First-principles data

The recoil ejection of Ru from the surface of bare Ru(10-10) (kick along the outward normal to the Ru atom, which has 8 Ru-Ru bonds to the surface and is outermost, 0.92 nm² cell at 0 K, one trajectory after a recoil of 8.388 eV) was studied in r2SCAN molecular dynamics, where its peak magnitude of the restoring force acting on the Ru recoil equals 3.15 eV/Å, its upward displacement of the Ru atom at maximum force equals 1.28 Å, its θ_exit (from the surface normal, as the Ru comes clear) equals 2 deg, its parallel kinetic energy E∥ of Ru on clearing the surface equals 0.00 eV, its kinetic energy Ek of the slab as the ruthenium atom comes free of the surface equals 0.36 eV and its maximum substrate atom displacement at the moment of Ru escape equals 0.09 Å.